r2SCAN run on Y3Mg3PdCuAu (P-6) finished: reflectance (450 nm) = 51 %, reflectance (550 nm) = 64 %, reflectance (633 nm) = 65 %, reflectance (650 nm) = 65 %
r2SCAN run on V6BP2 (P-62m) finished: reflectance (450 nm) = 54 %, reflectance (550 nm) = 57 %, reflectance (633 nm) = 61 %, reflectance (650 nm) = 62 %
r2SCAN run on ordered Ta2W0.5Mo2.5 (P4/mmm) finished: reflectance (450 nm) = 51 %, reflectance (550 nm) = 51 %, reflectance (633 nm) = 56 %, reflectance (650 nm) = 58 %
r2SCAN run on Sc4NiCu2Ga (R-3m) finished: reflectance (450 nm) = 41 %, reflectance (550 nm) = 41 %, reflectance (633 nm) = 41 %, reflectance (650 nm) = 41 %
r2SCAN run on Ba2Mg3In5 (P-4m2) finished: reflectance (450 nm) = 60 %, reflectance (550 nm) = 60 %, reflectance (633 nm) = 59 %, reflectance (650 nm) = 60 %
r2SCAN run on Y3Pt2Zn3 (P-62m) finished: reflectance (450 nm) = 49 %, reflectance (550 nm) = 56 %, reflectance (633 nm) = 62 %, reflectance (650 nm) = 63 %
r2SCAN run on Sc2In (P63/mmc) finished: reflectance (450 nm) = 43 %, reflectance (550 nm) = 47 %, reflectance (633 nm) = 49 %, reflectance (650 nm) = 50 %
r2SCAN run on Ag3Al5 (C2/m) finished: reflectance (450 nm) = 76 %, reflectance (550 nm) = 75 %, reflectance (633 nm) = 78 %, reflectance (650 nm) = 79 %
r2SCAN run on Ag4Au4Sb (I4/mmm) finished: reflectance (450 nm) = 64 %, reflectance (550 nm) = 68 %, reflectance (633 nm) = 73 %, reflectance (650 nm) = 72 %
r2SCAN run on Mg2Ag3Zn4 (C2/m) finished: reflectance (450 nm) = 75 %, reflectance (550 nm) = 78 %, reflectance (633 nm) = 77 %, reflectance (650 nm) = 77 %
r2SCAN run on Ca3ZrPd4 (P4/mmm) finished: reflectance (450 nm) = 46 %, reflectance (550 nm) = 58 %, reflectance (633 nm) = 68 %, reflectance (650 nm) = 69 %
r2SCAN run on SrCaGa4 (Immm) finished: reflectance (450 nm) = 33 %, reflectance (550 nm) = 49 %, reflectance (633 nm) = 53 %, reflectance (650 nm) = 53 %